First-principles data

Compound, Symmetry, System, Method, Remark, Result
near-interface Ga dangling bond with three N back-bonds at SiO2 on both polar faces of GaN, -, "at a depth of 0.6 Å in GaN, measured from interface 1 between its Ga face (0001) and SiO2", TASK, one site in one model; the same calculation in HSE06 failed its lab check on Si and SiC, +1/0 trap level above the GaN valence band edge 2.37 eV
HZO (HfZrO4), P21, "silicon substitutional on oxygen (SiO), ordered alloy, 2a site coordinated by 2 Zr, 1 Hf and 1 O at an average distance of 2.21 Å", DFT-HSE06, -, "Si–O nearest-neighbour bond length for charge 0 1.79 Å; off-center distance of the Si dopant, charge state 0 0.91 Å; Si–Zr nearest-neighbour bond length for charge -2 2.39 Å; off-center distance of the Si dopant, charge state -2 0.78 Å"
surface-bound Al(CH3CH(CH3)O)Cl2 on the (110) facet of gamma-phase TiAl terminated by aluminum atoms, -, -, detailed balance with unit sticking on optB88-vdW//rev-vdW-DF2, the same calculation in rev-vdW-DF2 missed its lab check on binding energies, log10 k_des (s⁻¹) at 200 °C -9.4; log10 k_des (s⁻¹) at 300 °C -4.6; log10 k_des (s⁻¹) at 400 °C -1.2
non-crystalline In-Zn oxide of metal composition In:Zn = 5:1, -, "O atom (bonded to 3 In and 1 Zn at 2.07 to 2.19 Å), sample 2, generated by quenching, no defect introduced", HSE06 on r2SCAN geometries, such values missed their lab check; a learned potential made the glass, oxygen-17 quadrupolar coupling C_Q -3.84 MHz
amorphous In-Ga-Zn oxide (In:Ga:Zn = 2:2:1), -, "O atom (bonded to 1 In and 2 Ga at 1.82 to 2.30 Å), defect-free, quenched sample 1", r2SCAN with semicore states, such values missed their lab check; a learned potential made the glass, oxygen-17 quadrupolar coupling C_Q 5.07 MHz
gas-phase reaction SbH2(NCO) → SbH2 + NCO, -, -, a collision-limit estimate on ωB97M(2)//PBE0-D3(BJ), not checked against measurements, "maximum possible log10 k∞ at 200 °C, k∞ in s⁻¹ -17.3; maximum possible log10 k∞ at 300 °C, k∞ in s⁻¹ -11.2; maximum possible log10 k∞ at 400 °C, k∞ in s⁻¹ -6.9"
β-gallium oxide, -, "cobalt substitutional on gallium (CoGa), charge -1, spin 3/2, on the Ga site with 6 O at a mean 2.00 Å, about Cs symmetry, nucleus: O with 2 Ga at 1.80 to 1.89 Å and 1 Co at 2.05 Å, 2.05 Å from the atom with the most spin, mean of 2 alike", r2SCAN on HSE06 geometries, "the sign means little, as η is near 1", eQV_zz/h at the ¹⁷O nucleus -4.20 MHz
elementary step MoOCl* → MoO* + Cl* on β-Mo2N(001) (Mo/N termination), -, -, harmonic transition-state theory on rev-vdW-DF2, this method missed its lab check on barriers; the saddle has no imaginary mode on a rigid slab, "log10(kf/s⁻¹) at 200 °C 1.8; log10(kf/s⁻¹) at 300 °C 3.8; log10(kf/s⁻¹) at 400 °C 5.2; log₁₀(k_−1/s⁻¹), reverse step, per site with θ = 1 for each reacting adsorbate, T = 300 °C 11.2"
CoSi, P213, Pt on Si's site, RPBE + defect scattering theory, "not checked against measurements; only the initial slope, as a whole at.% may add far less; may not be converged with the cell's size; it's magnetic in only some functionals", "residual resistivity increase per at.% of defects, dilute limit 547 μΩ cm per at.%"
"the aqueous conversion of [Bi(H2PO4)(H2O)7]²⁺ (square antiprismatic, singlet, ligand bound by 1 phosphoryl O, protonated at phosphoryl O ×2) to [Bi(H2PO4)(H2O)6]²⁺ (capped trigonal prismatic, singlet, ligand bound by 1 phosphoryl O, protonated at phosphoryl O ×2)", -, "balanced by liquid water; ligand, in any protonation state: phosphate", r2SCAN-D4/SMD//B3LYP-D4 with no outer waters, not checked against measurements, standard Gibbs energy change at 25 °C 4.3 kJ/mol
short-circuited VN(001)/wurtzite AlN(0001)/VN(001) capacitor, -, "film: 8 cation layers, single domain, electrodes: cubic (B1) VN strained to film, interfaces: abrupt", PBEsol on r2SCAN+rVV10 geometries, the same calculation in r2SCAN+rVV10 missed its lab check; the electrode is strained by up to 7.3%; an electrode reconstructed; sensitive to spin; includes any change in the interface's bonding, ferroelectric modulation of the electron barrier height (polarisation away from minus towards the electrode) -0.13 eV
Cd3In, Pm-3m, -, RPBE, not checked against measurements; the lattice has imaginary phonons at 295 K in one or more functionals, "specific Sharvin conductance, (001) plane 0.786 ×10¹⁵ S/m²; specific Sharvin conductance, (110) plane 0.782 ×10¹⁵ S/m²; specific Sharvin conductance, (111) plane 0.781 ×10¹⁵ S/m²; mean ballistic G/A, averaged over all planes 0.782 ×10¹⁵ S/m²"
InGaZnO4 quenched into the amorphous state at 3 K ps⁻¹, -, "O atom (neighbours Zn at 1.92 Å (which has 4 O), In at 2.06 Å (6 O), In at 2.16 Å (6 O); 2.36 Å from the defect) at interstitial H (charge 0; as H on metal; nearest metals Zn at 1.7 Å, Ga at 2.1 Å, Ga at 2.6 Å, In at 2.9 Å and In at 3.3 Å)", DFT-r2SCAN, a learned potential made the glass; the structure isn't a minimum in HSE06; this form is never the stable one in HSE06, site-projected s spin magnetisation (PAW sphere) 0.006 electrons; p-electron spin moment of the atom within its PAW sphere 0.133 electrons
"Si nitride Si-N bond cleavage by H3PO4 + H3O⁺ (Si(NHSiH3)2(OH)-NHSiH3 cluster, water as solvent)", -, "3 more waters included explicitly, 1 mol dm⁻³ etchant with its components already associated, proceeds associatively", LC-ωPBE-D3(BJ)/SMD//B3LYP-D4, this method missed its lab check, "G_rel of the reactant complex (RC) at 25 °C, with the infinitely separated reactants set to zero 4.9 kJ/mol; ΔG of TS1 for Si-O bond formation at 25 °C with respect to the separate reactants 30.0 kJ/mol; ΔG for forming the first intermediate, an adduct, from the separate reactants at 25 °C 5.7 kJ/mol; Gibbs free energy of the second intermediate (adduct) relative to the separated reactants at 25 °C -6.5 kJ/mol; relative Gibbs energy of TS2 (hydrogen transfer, 25 °C, separated reactants as zero) -8.4 kJ/mol; Gibbs free energy change for forming the third intermediate (adduct) from the isolated reactants at 25 °C -17.4 kJ/mol"
"Ta6 cluster on defective freestanding 1L-MoS2, with 1 of every 16 top-face S atoms missing", -, "adsorption only, no surface reaction", DFT-PBEsol, the same calculation in r2SCAN+rVV10 missed its lab check; rests on an intact structure that is metastable against reacting with the surface; the flat form isn't level, energy of the heaped or upright form less the flat-lying form -1.70 eV
monoclinic hafnium oxide, P21/c, "rhodium at an interstitial site (Rh_{i}), overall spin moment 0 μB when the defect charge is +1, 1 μB when it is 0", HISS, one charge is never the lowest (negative U); a lower electronic state was found; such values missed their lab check, "vertical defect-to-conduction-band transition energy, initial charge 0 3.13 eV"
"La,Nb-codoped polar orthorhombic HfO2 (Pca2₁) with 6.25% La and 6.25% Nb on the cation sites", -, "(001) film with εxx = εyy = -2% in the film plane, one quasirandom Hf28La2Nb2O64 supercell, monodomain, index 1 for the long axis, index 3 for the polarization direction relative to fluorite", r2SCAN+rVV10, not checked against measurements, stiffness tensor element c44 95 GPa; stiffness tensor element c55 100 GPa; stiffness tensor element c66 146 GPa
Si0.5Ge0.5(100)(2×1) with two H per dimer (one on each atom), -, "etch step (*Si)2(*SiH)Ge(OH) + H2O(g) + H2O(g) → (*Si)(*SiH)Ge(OH)2 + *SiH + H2O(g) (H2O breaking the Ge-Si back bond, with a second H2O as the proton's relay), attack on the 2.41 Å bond of the Ge with pre-reaction bonds to O (1.81 Å) and Si (2.40, 2.41, 2.46 Å), in a cell of 1.22 nm²", transition-state theory on rev-vdW-DF2//r2SCAN+rVV10, r2SCAN+rVV10 missed its lab check on barriers; one random arrangement of the alloy, log₁₀[k(25 °C)/s⁻¹] for reaction from the adsorbed complex -18.2; log₁₀[k(250 °C)/s⁻¹] for reaction from the adsorbed complex -5.5; log₁₀[k(600 °C)/s⁻¹] for reaction from the adsorbed complex 1.3
Ru6 cluster adsorbed on clean TiC(100), -, "adsorption only, no surface reaction", RPBE, the same calculation in r2SCAN+rVV10 missed its lab check, energy of the heaped or upright form less the flat-lying form 1.81 eV
non-crystalline In-Ga oxide of metal composition In:Ga = 3:1, -, "In atom (neighbours O at 2.04, 2.09, 2.13, 2.19 and 2.37 Å; nearest metal In at 3.24 Å; 2.88 Å from the defect) at interstitial H (charge +1; as a hydroxyl; nearest metals In at 2.5 Å, In at 2.7 Å, In at 2.7 Å, In at 2.9 Å and In at 3.2 Å)", HSE06 ΔSCF on r2SCAN geometries, "not checked against measurements; a learned potential made the glass; without the cell's charged background, about 0.2 eV higher per unit of positive charge", ΔEB(In 3d) with respect to the pristine-film In average 0.32 eV
otherwise H-covered Si(001) with a (2×1) reconstruction, -, "reaction SiH2Cl* → SiH* + HCl(g) (elimination from an adsorbed fragment; the group's Cl leaves with one of its own H atoms) at the two atoms of one dimer (Si-SiH2Cl and Si-H), slab model with a 2.36 nm² lateral cell", transition-state theory on HSE06-D3(BJ)//r2SCAN+rVV10, not checked against measurements, "base-10 logarithm of the rate constant (s⁻¹) at 400 °C, with the start of the path as the reference state -7.4; base-10 logarithm of the rate constant (s⁻¹) at 600 °C, with the start of the path as the reference state -2.5; base-10 logarithm of the rate constant (s⁻¹) at 800 °C, with the start of the path as the reference state 0.5; base-10 logarithm of the rate constant (s⁻¹) at 1000 °C, with the start of the path as the reference state 2.6"
nickel monoaluminide (NiAl), Pm-3m, "under (110)[1-11] shear, all other stress components relaxed", DFT-r2SCAN, -, shear-induced dilatation at 21% shear strain 1.0 %; shear-induced dilatation at 24.5% shear strain 1.2 %; shear-induced dilatation at 28% shear strain 1.4 %; shear-induced dilatation at 28.9% shear strain 1.5 %; shear-induced dilatation at 29.8% shear strain 1.5 %; shear-induced dilatation at 31.5% shear strain 1.7 %
AgSr, Pnma, "relaxed using the r2SCAN functional, b the shortest axis and a the longest", r2SCAN + spin-orbit coupling, -, vF (Fermi-surface average) 5.33 ×10⁵ m/s
isolated system of one neutral lithium atom and one neutral cesium atom, -, "lowest state identified, atoms colliding head-on, vs. initial relative kinetic energy", scalar-relativistic PBE0, not checked against measurements, classical turning point at 1 eV 2.317 Å; classical turning point at 3 eV 1.905 Å; classical turning point at 10 eV 1.492 Å; classical turning point at 30 eV 1.148 Å; classical turning point at 100 eV 0.801 Å; classical turning point at 300 eV 0.558 Å